Computed values

Calculations on monoclinic H1 O1 S1 Y1 (P21/m) with r2SCAN yield a theoretical energy band gap of 3.0 eV.
With r2SCANh, we obtain for rhombohedral F3 In1 O3 Tl2 W1 (R3) a theoretical energy band gap of 3.6 eV.
With HSE06, we obtain for rhombohedral Ga1 Ni1 Rh2 Sc4 (R-3m) a theoretical energy band gap of 0.0 eV.
Calculations on AuCuF6 (P21/c) with TASK yield a theoretical energy band gap of 0.2 eV.